Computed values

Q: What does r²SCAN give for Cd substituting for Ga (14-fold site) in ScRuGa3 [Pm-3m] (1 in 18)?
A: The substitution energy is 0.24 eV.

Task: estimate the PET-MAD-S 1.6 (machine-learned potential) result for a beryllium-on-magnesium substitution (BeMg) (next to 3 Se and 1 Te) in Mg2Cd4Se5Te [P3m1] (substitution level 1/8).
Answer: substitution energy 1.79 eV